Simulation summary

PBE predicts that GaVO4 (Pmc21) (remark: doubtful) has a CBM effective mass of 2.63 m0. PBE predicts that LiTaO3 (lithium tantalate) (P4/mbm) has a CBM effective mass of 0.46 m0. In experiments on unstrained KTaO3 (perovskite, Pm-3m), the electron mass is 0.8 m_e (density-of-states, Seebeck coefficient). PBEsol gives KTaO3 (Pm-3m) (-1.2% biaxial strain in the (001) plane) a CBM effective mass of 0.38 m0. PBE gives ordered Cd0.5Zn0.5Te (R3m) (+1% [11-20] uniaxial strain) a CBM effective mass of 0.06 m0. PBEsol predicts that Ag2ZnSnS4 (Pmn21) (remark: doubtful: the gap is so narrow that the bands may be inverted) has a CBM effective mass of 0.08 m0. r2SCAN gives the tantalum vanadium oxide TaVO5 (Pmm2) (under +3% shear between [010] and [001]) a CBM effective mass of 2.25 m0. PBEsol predicts that ordered Mg0.4Zn0.6O (Cm) has a CBM effective mass of 0.24 m0. r2SCAN gives GaB2As3 (Imm2) ((001)-plane biaxial strain: +1%) a CBM effective mass of 0.28 m0. When C (diamond, Fd-3m) at ambient pressure is measured, the electron mass is 0.386 m_e (single crystal, conductivity, time-resolved cyclotron resonance). PBEsol predicts that lonsdaleite (C) (P63/mmc) (at 6 GPa) has a CBM effective mass of 0.37 m0. PBEsol gives ordered W0.5Mo0.5O3 (P2_1) (remark: doubtful) a CBM effective mass of 0.47 m0. revTPSS predicts that rock-salt RbBr (Fm-3m) has a CBM effective mass of 0.40 m0. PBEsol gives InGa3Al2P2As4 (P1) (+2% uniaxial strain along [100]) a CBM effective mass of 0.07 m0. LDA predicts that YGa2N3 (P-3m1) has a CBM effective mass of 0.27 m0. r2SCAN gives alpha-lithium antimonide a CBM effective mass of 0.29 m0. PBE gives the calcium tin titanium oxide Ca2SnTiO6 (P4/mmm) a CBM effective mass of 0.67 m0. PBE gives ordered YTa0.5Nb0.5O4 (Immm) a CBM effective mass of 1.14 m0. rev-vdW-DF2 predicts that Sn7ZnO8 (Cm) has a CBM effective mass of 0.48 m0. revTPSS predicts that the cesium copper fluoride CsCu2F3 (Cmcm) has a CBM effective mass of 1.47 m0. r²SCAN+rVV10 gives CuBiBr2I2 (P2/m) (pressurized to 6 GPa) a CBM effective mass of 0.38 m0. PBE gives ZrTi3O8 (P-4m2) (-3.6% biaxial strain in the (110) plane) a CBM effective mass of 0.66 m0. optB88-vdW predicts that GeSi11 (Pmm2) (+3% [010] uniaxial strain) has a CBM effective mass of 0.30 m0. PBEsol gives LaB2O4Cl (P-1) (pressurized to 12 GPa) a CBM effective mass of 1.67 m0. rev-vdW-DF2 predicts that ordered MgSnS1.5Se0.5 (Pm) has a CBM effective mass of 0.30 m0. PBEsol predicts that the bismuth scandium aluminum oxide BiScAl2O6 (P2_1/c) has a CBM effective mass of 0.65 m0.